Relaxed structures from a DFT study of La on Hf's site in HfSiO4 (I41/amd)

They can include metastable forms and reference structures, such as a clean host or a free molecule. Learned potentials proposed many of the starting structures, and made any amorphous part.

A periodic cell (Hf29LaO120Si30, net moment 1 μB), relaxed in HSE06:
180
Lattice="9.8718 3.2906 8.9562 3.2906 -9.8718 -8.9562 -3.2906 9.8718 -8.9562" pbc="T T T"
O -0.031 0.363 -16.565
Si 0 1.649 -15.594
O 1.226 -1.682 -15.239
O 1.23 1.652 -14.541
Hf 3.304 1.652 -14.174
O 3.294 -0.417 -13.773
O -0.002 3.736 -13.101
Si 3.3 -1.621 -12.692
Hf 0.014 1.646 -12.667
O 2.078 -4.906 -12.289
O 2.091 1.656 -12.257
O 4.513 1.659 -12.267
O 2.086 -1.6 -11.622
O 4.514 -1.594 -11.622
Si 3.289 -4.824 -11.209
Si 3.301 1.674 -11.19
Hf -0.045 4.942 -11.216
O 0.017 0.434 -10.777
O 6.599 0.442 -10.779
O 0.009 2.864 -10.78
O 6.577 2.867 -10.816
O 3.293 -3.595 -10.165
O 3.285 -5.956 -10.08
O 3.314 0.467 -10.107
O 3.263 2.882 -10.11
La 3.243 -8.227 -9.689
Hf 3.3 -1.605 -9.706
Si 0.014 1.65 -9.707
Si 6.594 1.665 -9.715
Hf 3.146 4.969 -9.734
O 1.232 -1.641 -9.29
O 5.37 -1.632 -9.285
O -1.242 4.933 -9.294
O 1.16 4.937 -9.294
O 5.052 4.69 -8.913
O 5.372 -4.927 -8.611
O 7.792 1.649 -8.619
O 1.229 1.66 -8.631
O 5.38 1.674 -8.638
O -1.205 8.221 -8.614
Hf 3.288 -4.913 -8.198
Si 6.577 -1.654 -8.208
Hf 3.315 1.624 -8.214
Si -0.048 4.946 -8.209
Si 6.468 4.893 -8.102
O 3.295 -2.841 -7.799
O 3.304 -0.419 -7.782
O 3.329 3.767 -7.784
O 3.189 6.187 -7.786
O 3.267 -6.941 -7.613
O -0.013 3.73 -7.154
O 6.584 -2.861 -7.128
O 6.577 -0.442 -7.133
O 6.645 3.699 -7.055
O 6.559 6.135 -7.096
O -0.011 6.155 -7.134
Hf 6.579 -4.937 -6.719
Si 3.301 -1.644 -6.714
Hf 0.014 1.646 -6.748
Hf 6.603 1.617 -6.702
Si 3.292 5.009 -6.695
Hf 0.001 8.242 -6.715
O 2.069 -4.883 -6.285
O 4.516 -4.891 -6.274
O 8.659 1.58 -6.274
O 2.112 1.686 -6.324
O 4.524 1.654 -6.322
O 4.502 8.214 -6.304
O 2.079 8.253 -6.299
O 4.511 -1.657 -5.64
O 2.088 -1.64 -5.644
O 8.657 -1.634 -5.64
O 2.076 4.922 -5.644
O 8.662 4.947 -5.558
O 4.514 4.981 -5.646
Si 3.289 -4.921 -5.22
Hf 6.583 -1.651 -5.222
Si 9.882 1.637 -5.215
Si 3.319 1.659 -5.233
Hf -0.008 4.948 -5.233
Hf 6.6 4.926 -5.169
Si 3.291 8.228 -5.225
O 0.032 0.428 -4.878
O 0.019 2.871 -4.876
O 6.612 -6.14 -4.788
O 6.624 -3.721 -4.792
O 6.578 0.42 -4.805
O 6.588 2.843 -4.783
O 0.017 7.031 -4.806
O 6.584 7.006 -4.811
O 9.834 -3.719 -4.213
O 3.333 0.432 -4.178
O 3.351 2.876 -4.168
O 3.275 7.013 -4.154
O 3.279 -3.717 -4.132
O 9.89 0.432 -4.127
O 9.874 2.853 -4.144
O 3.307 9.436 -4.146
Si 0.04 1.649 -3.816
Si 6.602 -4.929 -3.718
Hf 3.292 -1.636 -3.733
Hf 9.869 -1.632 -3.741
Si 6.593 1.627 -3.721
Hf 3.285 4.937 -3.723
Si 6.565 8.211 -3.735
O 1.214 -1.688 -3.331
O 5.372 -1.655 -3.315
O 7.794 -1.634 -3.319
O 5.371 4.931 -3.307
O 7.796 4.93 -3.285
O 1.207 4.972 -3.334
O 1.291 1.652 -2.815
O 5.358 -4.921 -2.671
O 7.814 1.625 -2.657
O 5.352 8.18 -2.664
O 7.781 8.188 -2.667
O 7.794 -4.926 -2.593
O 5.388 1.626 -2.643
Hf 9.907 -4.942 -2.403
Si 6.585 -1.641 -2.244
Hf 3.312 1.648 -2.244
Hf 9.892 1.639 -2.238
Si 6.578 4.916 -2.227
Hf 3.287 8.228 -2.237
O 9.833 -2.874 -1.862
O 3.285 -2.861 -1.814
O 3.298 -0.44 -1.84
O 9.886 -0.449 -1.817
O 3.294 3.735 -1.837
O 3.271 6.151 -1.823
O 6.58 -2.859 -1.171
O 6.597 -0.442 -1.158
O 6.591 3.705 -1.159
O 6.572 6.121 -1.151
O 6.574 10.175 -1.207
Si 9.87 -1.676 -0.756
Si 3.288 -1.639 -0.747
Hf 6.625 1.636 -0.749
Si 3.281 4.936 -0.747
Hf 6.559 8.183 -0.74
O 10.687 -4.905 -0.432
O 2.246 1.655 -0.368
O 4.618 1.646 -0.291
O 8.69 1.632 -0.339
O 4.493 8.207 -0.329
O 8.657 -1.693 0.323
O 11.072 -1.664 0.335
O 4.505 -1.629 0.324
O 4.5 4.927 0.317
O 8.672 4.936 0.318
Hf 6.578 -1.623 0.748
Si 9.894 1.637 0.741
Hf 6.582 4.92 0.732
Si 3.387 1.652 0.753
Hf 6.587 11.493 0.762
O 6.631 0.431 1.17
O 6.624 2.858 1.17
O 6.573 6.997 1.173
O 6.574 9.421 1.158
O 3.321 0.442 1.832
O 9.879 0.426 1.819
O 3.326 2.86 1.841
O 9.892 2.854 1.801
Hf 9.874 -1.648 2.244
Si 6.606 1.645 2.24
Si 6.574 8.218 2.238
O 5.368 4.928 2.611
O 7.804 4.934 2.628
O 5.389 1.629 3.312
O 7.811 1.646 3.32
O 7.789 8.226 3.311
Hf 9.883 1.638 3.723
Si 6.579 4.934 3.674
O 9.852 -0.445 4.15
O 6.545 3.715 4.745
Hf 6.592 1.629 5.213
O 8.667 1.622 5.626
O 8.606 4.935 6.094
Si 9.876 1.533 6.707
O 9.878 2.666 7.835

A periodic cell (Hf29LaO120Si30, charge +1, net moment 2 μB), relaxed in HSE06:
180
Lattice="9.8718 3.2906 8.9562 3.2906 -9.8718 -8.9562 -3.2906 9.8718 -8.9562" pbc="T T T"
O -0.03 0.364 -16.589
Si 0 1.61 -15.579
O 1.23 -1.695 -15.239
O 1.229 1.632 -14.531
Hf 3.305 1.654 -14.168
O 3.276 -0.428 -13.759
O -0.006 3.719 -13.074
Si 3.363 -1.647 -12.713
Hf 0.011 1.632 -12.651
O 2.049 -5.014 -12.352
O 2.09 1.66 -12.252
O 4.514 1.663 -12.263
O 2.121 -1.689 -11.621
O 4.539 -1.542 -11.618
Si 3.245 -4.83 -11.307
Si 3.302 1.7 -11.192
Hf -0.044 4.938 -11.197
O 0.026 0.417 -10.773
O 6.598 0.442 -10.775
O 0.007 2.852 -10.77
O 6.576 2.869 -10.811
O 3.043 -3.414 -10.496
O 3.299 0.487 -10.107
O 3.266 2.893 -10.102
O 3.319 -5.765 -10.022
La 3.246 -8.181 -9.703
Hf 3.32 -1.511 -9.679
Si 0.014 1.636 -9.702
Si 6.591 1.666 -9.711
Hf 3.15 4.979 -9.731
O 1.234 -1.622 -9.299
O 5.361 -1.645 -9.276
O -1.246 4.933 -9.297
O 1.161 4.935 -9.296
O 5.068 4.704 -8.922
O 5.344 -4.896 -8.587
O 1.231 1.65 -8.628
O 5.373 1.668 -8.638
O 7.788 1.653 -8.614
O -1.207 8.229 -8.615
Si 6.578 -1.656 -8.203
Hf 3.313 1.652 -8.196
Si -0.05 4.944 -8.219
Hf 3.28 -4.97 -8.052
Si 6.481 4.894 -8.098
O 3.296 -2.86 -7.86
O 3.306 -0.425 -7.779
O 3.339 3.775 -7.786
O 3.192 6.191 -7.788
O 3.262 -6.964 -7.59
O -0.015 3.724 -7.168
O 6.586 -2.863 -7.124
O 6.57 -0.442 -7.134
O 6.64 3.698 -7.053
O 6.574 6.134 -7.089
O -0.013 6.152 -7.145
Hf 0.01 1.633 -6.752
Hf 6.591 -4.934 -6.709
Si 3.297 -1.673 -6.731
Hf 6.605 1.617 -6.699
Si 3.296 5.012 -6.696
Hf -0.002 8.24 -6.728
O 8.662 1.59 -6.266
O 2.113 1.688 -6.326
O 4.522 1.657 -6.32
O 4.496 8.209 -6.306
O 2.073 8.258 -6.294
O 2.068 -4.893 -6.242
O 4.508 -4.903 -6.234
O 2.085 -1.677 -5.663
O 4.505 -1.691 -5.656
O 2.078 4.917 -5.652
O 8.646 -1.637 -5.644
O 4.514 4.987 -5.642
O 8.664 4.915 -5.546
Hf -0.014 4.922 -5.283
Si 3.286 -4.93 -5.17
Hf 6.573 -1.653 -5.223
Si 9.89 1.62 -5.212
Si 3.317 1.66 -5.231
Hf 6.596 4.923 -5.163
Si 3.288 8.228 -5.224
O 0.033 0.421 -4.874
O 0.027 2.858 -4.9
O 6.615 -6.141 -4.782
O 6.624 -3.723 -4.792
O 6.569 0.418 -4.803
O 6.581 2.842 -4.779
O 0.046 7.004 -4.806
O 6.581 7.003 -4.804
O 9.817 -3.727 -4.215
O 3.323 0.428 -4.182
O 3.353 2.874 -4.162
O 3.278 -3.72 -4.105
O 9.886 0.415 -4.122
O 9.911 2.825 -4.12
O 3.269 7.014 -4.149
O 3.319 9.437 -4.147
Hf 9.839 -1.651 -3.755
Si 0.039 1.65 -3.825
Si 6.602 -4.928 -3.713
Hf 3.285 -1.636 -3.732
Si 6.579 1.624 -3.721
Hf 3.286 4.935 -3.724
Si 6.569 8.211 -3.733
O 1.195 4.957 -3.361
O 1.212 -1.678 -3.334
O 5.363 -1.65 -3.319
O 7.783 -1.636 -3.317
O 5.362 4.932 -3.301
O 7.792 4.919 -3.279
O 1.282 1.68 -2.812
O 5.358 -4.921 -2.667
O 7.804 1.62 -2.655
O 5.357 8.184 -2.66
O 7.782 8.195 -2.663
O 7.795 -4.922 -2.589
O 5.38 1.626 -2.638
Hf 9.904 -4.947 -2.4
Si 6.573 -1.636 -2.244
Hf 9.845 1.618 -2.228
Hf 3.309 1.651 -2.24
Si 6.572 4.916 -2.222
Hf 3.306 8.233 -2.237
O 9.84 -2.881 -1.853
O 3.283 -2.857 -1.809
O 9.898 -0.461 -1.814
O 3.291 -0.434 -1.84
O 3.265 3.739 -1.827
O 3.234 6.153 -1.818
O 6.572 -2.852 -1.17
O 6.591 -0.438 -1.158
O 6.582 3.704 -1.154
O 6.566 6.124 -1.15
O 6.575 10.201 -1.2
Si 9.883 -1.684 -0.745
Si 3.285 -1.634 -0.748
Hf 6.609 1.637 -0.738
Si 3.252 4.941 -0.736
Hf 6.557 8.192 -0.744
O 10.704 -4.904 -0.428
O 2.231 1.661 -0.361
O 4.604 1.647 -0.288
O 8.688 1.621 -0.341
O 4.485 8.208 -0.333
O 8.663 -1.697 0.327
O 4.501 -1.623 0.326
O 4.48 4.926 0.321
O 8.669 4.92 0.319
O 11.087 -1.667 0.356
Hf 6.575 -1.621 0.745
Si 9.898 1.633 0.738
Hf 6.575 4.921 0.728
Si 3.376 1.653 0.76
Hf 6.583 11.495 0.751
O 6.555 9.423 1.148
O 6.625 0.43 1.17
O 6.617 2.855 1.171
O 6.558 6.998 1.163
O 3.316 0.443 1.84
O 9.883 0.419 1.812
O 9.89 2.846 1.803
O 3.31 2.862 1.846
Si 6.601 1.644 2.243
Si 6.559 8.219 2.226
Hf 9.855 -1.649 2.252
O 5.368 4.92 2.609
O 7.802 4.935 2.625
O 5.385 1.626 3.315
O 7.809 1.643 3.318
O 7.778 8.228 3.287
Hf 9.879 1.633 3.721
Si 6.579 4.927 3.673
O 9.846 -0.447 4.148
O 6.553 3.712 4.748
Hf 6.596 1.628 5.215
O 8.666 1.629 5.626
O 8.61 4.965 6.095
Si 9.875 1.557 6.708
O 9.872 2.704 7.828

A periodic cell (Hf29LaO120Si30, net moment 1 μB), relaxed in HSE06:
180
Lattice="9.8718 3.2906 8.9562 3.2906 -9.8718 -8.9562 -3.2906 9.8718 -8.9562" pbc="T T T"
O 0.004 0.358 -16.59
Si 0.001 1.609 -15.589
O 1.227 -1.702 -15.237
O 1.222 1.63 -14.529
Hf 3.299 1.657 -14.172
O 3.274 -0.427 -13.761
O -0.005 3.716 -13.077
Si 3.359 -1.643 -12.71
Hf -0.003 1.635 -12.658
O 2.051 -4.996 -12.35
O 2.082 1.662 -12.251
O 4.506 1.66 -12.271
O 2.118 -1.68 -11.621
O 4.539 -1.541 -11.619
Si 3.244 -4.819 -11.304
Si 3.298 1.697 -11.196
Hf -0.019 4.939 -11.181
O 0.011 0.42 -10.774
O 6.594 0.434 -10.772
O -0.003 2.849 -10.767
O 6.573 2.853 -10.791
O 3.042 -3.403 -10.492
O 3.288 0.489 -10.111
O 3.284 2.891 -10.111
O 3.319 -5.747 -10.016
La 3.287 -8.175 -9.716
Hf 3.32 -1.497 -9.671
Si 0.001 1.635 -9.698
Si 6.584 1.652 -9.702
Hf 3.244 4.962 -9.709
O 1.234 -1.615 -9.295
O 5.364 -1.641 -9.278
O -1.234 4.93 -9.29
O 1.182 4.949 -9.298
O 5.236 4.946 -9.242
O 5.349 -4.893 -8.587
O 1.216 1.64 -8.625
O 7.784 1.642 -8.609
O 5.363 1.655 -8.635
O -1.204 8.226 -8.611
Si 6.582 -1.645 -8.205
Hf 3.293 1.694 -8.189
Si -0.023 4.943 -8.222
Si 6.466 4.936 -8.2
Hf 3.281 -4.968 -8.046
O 3.297 -2.855 -7.856
O 3.302 -0.418 -7.778
O 3.249 3.74 -7.782
O 3.241 6.169 -7.785
O 3.287 -6.957 -7.587
O -0.01 3.725 -7.164
O 6.59 -2.855 -7.13
O 6.568 -0.432 -7.134
O 6.535 3.726 -7.118
O 6.554 6.144 -7.119
O -0.008 6.15 -7.142
Hf 6.591 -4.929 -6.708
Si 3.295 -1.662 -6.731
Hf -0.003 1.635 -6.738
Hf 6.587 1.647 -6.716
Si 3.272 4.956 -6.714
Hf -0.002 8.235 -6.726
O 8.655 1.606 -6.271
O 2.087 1.651 -6.304
O 4.506 1.66 -6.317
O 2.074 8.246 -6.296
O 4.497 8.214 -6.303
O 2.067 -4.896 -6.237
O 4.504 -4.894 -6.236
O 2.083 -1.672 -5.661
O 4.502 -1.685 -5.657
O 8.643 -1.638 -5.644
O 2.067 4.937 -5.638
O 8.651 4.907 -5.571
O 4.488 4.959 -5.643
Hf -0.013 4.92 -5.281
Si 3.285 -4.93 -5.167
Hf 6.572 -1.644 -5.227
Si 9.883 1.62 -5.216
Si 3.302 1.651 -5.229
Hf 6.571 4.928 -5.216
Si 3.289 8.23 -5.224
O 0.003 0.419 -4.864
O 0.008 2.858 -4.891
O 6.577 -6.14 -4.803
O 6.59 -3.717 -4.809
O 6.566 0.428 -4.809
O 6.583 2.852 -4.805
O 0.042 7.007 -4.803
O 6.579 7.001 -4.812
O 9.804 -3.72 -4.175
O 3.333 0.423 -4.175
O 3.34 2.87 -4.164
O 3.28 -3.719 -4.103
O 9.877 0.416 -4.127
O 9.909 2.828 -4.125
O 3.275 7.019 -4.145
O 3.314 9.442 -4.15
Si 0 1.649 -3.811
Si 6.57 -4.926 -3.731
Hf 9.84 -1.664 -3.747
Hf 3.286 -1.639 -3.73
Si 6.58 1.639 -3.735
Hf 3.285 4.937 -3.737
Si 6.578 8.206 -3.733
O 1.196 4.961 -3.353
O 1.211 -1.677 -3.333
O 5.362 -1.644 -3.321
O 7.781 -1.637 -3.316
O 5.359 4.932 -3.312
O 7.787 4.92 -3.294
O 1.283 1.673 -2.836
O 5.349 -4.924 -2.666
O 7.773 -4.925 -2.65
O 7.804 1.635 -2.667
O 5.363 8.18 -2.662
O 7.79 8.187 -2.663
O 5.382 1.644 -2.65
Hf 9.845 -4.938 -2.254
Hf 3.31 1.652 -2.251
Si 6.57 -1.637 -2.241
Hf 9.847 1.625 -2.235
Si 6.57 4.917 -2.233
Hf 3.309 8.234 -2.241
O 3.279 -2.852 -1.81
O 9.872 -2.853 -1.83
O 3.297 -0.432 -1.838
O 9.897 -0.441 -1.811
O 3.269 3.739 -1.828
O 3.239 6.155 -1.815
O 6.559 -2.844 -1.164
O 6.592 -0.43 -1.164
O 6.582 3.707 -1.158
O 6.565 6.121 -1.153
O 6.579 10.193 -1.202
Si 9.888 -1.655 -0.734
Si 3.287 -1.632 -0.745
Hf 6.618 1.639 -0.743
Si 3.256 4.941 -0.737
Hf 6.568 8.187 -0.744
O 10.89 -4.939 -0.372
O 2.267 1.655 -0.369
O 4.628 1.646 -0.284
O 8.69 1.625 -0.342
O 4.491 8.214 -0.334
O 8.665 -1.659 0.33
O 4.502 -1.623 0.33
O 4.483 4.925 0.324
O 8.657 4.922 0.328
O 11.09 -1.638 0.367
Hf 6.58 -1.638 0.744
Si 9.897 1.638 0.741
Hf 6.572 4.919 0.745
Si 3.399 1.651 0.76
Hf 6.581 11.5 0.751
O 6.629 0.425 1.173
O 6.623 2.854 1.173
O 6.557 6.997 1.164
O 6.558 9.423 1.15
O 3.324 0.442 1.841
O 9.882 0.426 1.818
O 9.879 2.848 1.808
O 3.318 2.862 1.84
Si 6.602 1.64 2.244
Si 6.559 8.218 2.228
Hf 9.852 -1.652 2.251
O 5.364 4.921 2.635
O 7.786 4.938 2.651
O 5.382 1.632 3.313
O 7.806 1.645 3.324
O 7.776 8.224 3.29
Hf 9.875 1.636 3.725
Si 6.569 4.93 3.723
O 9.852 -0.449 4.152
O 6.541 3.713 4.79
Hf 6.593 1.648 5.222
O 8.665 1.619 5.631
O 8.586 4.97 6.116
Si 9.875 1.552 6.71
O 9.879 2.694 7.832

A periodic cell (Hf29LaO120Si30, charge -1), relaxed in HSE06:
180
Lattice="9.8718 3.2906 8.9562 3.2906 -9.8718 -8.9562 -3.2906 9.8718 -8.9562" pbc="T T T"
O -0.003 0.354 -16.566
Si -0.003 1.644 -15.605
O 1.221 -1.694 -15.236
O 1.22 1.646 -14.539
Hf 3.295 1.651 -14.177
O 3.288 -0.421 -13.775
O -0.004 3.729 -13.104
Si 3.296 -1.622 -12.69
Hf -0.003 1.644 -12.673
O 2.076 -4.893 -12.285
O 2.079 1.653 -12.256
O 4.503 1.651 -12.275
O 2.08 -1.597 -11.622
O 4.512 -1.593 -11.622
Si 3.285 -4.815 -11.203
Si 3.294 1.667 -11.194
Hf -0.023 4.938 -11.199
O -0.001 0.431 -10.776
O 6.593 0.43 -10.777
O 6.57 2.848 -10.794
O -0.004 2.857 -10.776
O 3.291 -3.583 -10.164
O 3.281 -5.944 -10.073
O 3.3 0.465 -10.11
O 3.279 2.875 -10.118
La 3.288 -8.228 -9.702
Hf 3.299 -1.594 -9.696
Si -0.003 1.644 -9.702
Si 6.583 1.646 -9.705
Hf 3.235 4.945 -9.709
O 1.228 -1.637 -9.287
O 5.371 -1.63 -9.285
O -1.233 4.926 -9.287
O 1.177 4.947 -9.295
O 5.225 4.938 -9.241
O 5.373 -4.926 -8.613
O 1.21 1.646 -8.629
O 7.784 1.633 -8.613
O 5.366 1.656 -8.634
O -1.206 8.217 -8.611
Hf 3.286 -4.914 -8.193
Si 6.579 -1.646 -8.208
Hf 3.291 1.665 -8.206
Si -0.025 4.941 -8.211
Si 6.457 4.932 -8.202
O 3.292 -2.838 -7.794
O 3.297 -0.414 -7.781
O 3.239 3.727 -7.782
O 3.234 6.159 -7.783
O 3.289 -6.937 -7.61
O 6.585 -2.857 -7.132
O 6.572 -0.436 -7.133
O -0.012 3.726 -7.149
O 6.534 3.723 -7.12
O -0.009 6.149 -7.13
O 6.541 6.141 -7.124
Hf 6.575 -4.935 -6.718
Si 3.295 -1.635 -6.714
Hf -0.003 1.644 -6.732
Hf 6.582 1.643 -6.718
Si 3.264 4.943 -6.715
Hf -0.002 8.233 -6.713
O 2.065 -4.889 -6.28
O 4.508 -4.886 -6.278
O 2.082 1.645 -6.301
O 8.649 1.593 -6.278
O 4.505 1.653 -6.318
O 2.077 8.237 -6.3
O 4.499 8.214 -6.3
O 4.506 -1.653 -5.639
O 2.083 -1.638 -5.64
O 8.652 -1.639 -5.639
O 2.062 4.935 -5.63
O 4.484 4.949 -5.647
O 8.646 4.934 -5.583
Si 3.286 -4.925 -5.218
Hf 6.579 -1.646 -5.224
Si 3.3 1.647 -5.231
Si 9.872 1.632 -5.218
Hf -0.01 4.942 -5.228
Hf 6.571 4.928 -5.22
Si 3.288 8.225 -5.224
O -0.001 0.422 -4.866
O -0.004 2.867 -4.866
O 6.57 -6.142 -4.808
O 6.586 -3.719 -4.809
O 6.571 0.427 -4.809
O 6.587 2.85 -4.808
O 0.012 7.03 -4.802
O 6.578 7 -4.819
O 9.818 -3.717 -4.17
O 3.339 0.424 -4.17
O 3.336 2.868 -4.169
O 3.279 -3.72 -4.131
O 9.878 0.427 -4.131
O 9.87 2.851 -4.148
O 3.276 7.014 -4.149
O 3.3 9.437 -4.149
Si -0.003 1.644 -3.8
Si 6.567 -4.93 -3.735
Hf 3.29 -1.643 -3.731
Hf 9.868 -1.65 -3.731
Si 6.59 1.638 -3.735
Hf 3.28 4.935 -3.736
Si 6.571 8.201 -3.734
O 1.21 -1.691 -3.329
O 5.368 -1.653 -3.316
O 7.789 -1.64 -3.316
O 5.364 4.928 -3.319
O 7.787 4.926 -3.3
O 1.204 4.972 -3.325
O 1.288 1.644 -2.839
O 5.346 -4.928 -2.668
O 7.77 -4.932 -2.654
O 5.387 1.64 -2.654
O 7.811 1.636 -2.668
O 5.355 8.172 -2.666
O 7.786 8.176 -2.666
Hf 9.846 -4.939 -2.256
Hf 3.311 1.646 -2.256
Si 6.579 -1.646 -2.24
Hf 9.89 1.641 -2.243
Si 6.572 4.913 -2.238
Hf 3.288 8.225 -2.24
O 3.276 -2.859 -1.814
O 9.858 -2.852 -1.836
O 3.299 -0.441 -1.836
O 9.881 -0.434 -1.814
O 3.297 3.732 -1.838
O 3.274 6.149 -1.82
O 6.563 -2.854 -1.164
O 6.594 -0.439 -1.164
O 6.588 3.704 -1.162
O 6.566 6.114 -1.154
O 6.575 10.162 -1.208
Hf 6.631 1.634 -0.753
Si 9.871 -1.651 -0.744
Si 3.286 -1.641 -0.744
Si 3.283 4.933 -0.748
Hf 6.568 8.173 -0.74
O 10.876 -4.944 -0.376
O 2.281 1.651 -0.376
O 4.642 1.641 -0.285
O 8.69 1.632 -0.339
O 4.496 8.21 -0.329
O 8.655 -1.66 0.328
O 4.502 -1.632 0.328
O 11.072 -1.638 0.345
O 4.5 4.923 0.322
O 8.656 4.933 0.328
Hf 6.579 -1.646 0.748
Si 9.891 1.638 0.745
Si 3.409 1.647 0.754
Hf 6.576 4.914 0.75
Hf 6.581 11.493 0.763
O 6.632 0.42 1.173
O 6.628 2.852 1.174
O 6.57 6.993 1.175
O 6.574 9.417 1.162
O 3.325 0.438 1.832
O 9.876 0.43 1.826
O 3.332 2.856 1.836
O 9.878 2.853 1.807
Hf 9.869 -1.654 2.243
Si 6.603 1.636 2.242
Si 6.572 8.214 2.242
O 5.362 4.926 2.638
O 7.785 4.934 2.655
O 5.383 1.63 3.31
O 7.804 1.644 3.326
O 7.784 8.217 3.316
Hf 9.876 1.637 3.728
Si 6.566 4.932 3.725
O 9.855 -0.45 4.154
O 6.531 3.711 4.787
Hf 6.586 1.644 5.22
O 8.663 1.607 5.631
O 8.579 4.936 6.118
Si 9.872 1.523 6.71
O 9.876 2.651 7.839
